{"formula": "T-phase (P4mm) KNbO3 (001) layer between two grounded V (001) contacts", "case": "17 cation planes thick, ending in KO, bcc V strained to fit the film, started as one domain", "xc": "r²SCAN+rVV10", "remark": "not checked against measurements", "minimum principal strain of the electrode matched to the film (tensile positive) [%]": -5.8, "upper principal value of the electrode's lattice-mismatch strain when fitted to the film (positive if stretched) [%]": -5.8}